Calculated properties

ZrNbRu2Si2 (space group Pm), at 6 GPa | PBEsol | volume: 14.7 Å3/atom
Al3PAsSb (space group Imm2, #44) | PBE (remark: doubtful) | mean electronic dielectric constant ε∞: 10.18 | n_avg (long-wavelength limit, mean over directions): 3.190
RuCoIrSi6 (space group P3m1, #156) | PET-OMat-S (machine-learned potential) | bulk modulus B0: 165 GPa
TiSnSSe3, sheet, +2% uniaxial strain along a shortest lattice vector, other dimensions held | HSE06 | work function Φ: 6.14 eV
La6AlSn (space group P4/mmm) | revPBE | electronic density of states near the Fermi level (within about 0.2 eV): 1.361 states/eV per atom
SnGe3 (space group P-4m2) | LDA | C33: 105.8 GPa | C44: 52.91 GPa | isotropic Poisson ratio (VRH): 0.220 | estimated Vickers hardness (empirical correlation): 6.506 GPa | polycrystalline longitudinal elastic wave velocity vl: 4.588 km s⁻¹ | vt (polycrystal): 2.749 km s⁻¹
ZrNbCN (space group P4/mmm), -1% uniaxial strain along [001] | CHGNet 0.3.0 (machine-learned potential) | E_strained − E_unstrained: 0.869 meV atom⁻¹ | uniaxial stress σ (positive in tension): -2.423 GPa
TaNbN (space group P4/nmm, #129) | PBE | lowest q = 0 optical phonon frequency ν_opt (minus sign if imaginary): 95.50 cm^-1
In2Ga2Se3Te (space group P3m1), -0.8% biaxial strain in the (0001) plane | PBE0@PBE | calculated smallest valence-to-conduction band gap at the same k-point: 1.723 eV
ordered Hf0.75Zr0.25N (space group I4/mmm, #139), -1.2% biaxial strain in the (110) plane | PBE | volume: 11.6 Å3/atom
InB2N2P (space group P3m1, #156) | r2SCAN+rVV10 | electronic density of states near the Fermi level (within about 0.2 eV): 0.121 states/eV per atom
Nb2MoReS8 (space group Pmm2, #25) | LDA (remark: doubtful: it includes the strain energy of another functional's geometry) | heat of formation: -1.14 eV atom⁻¹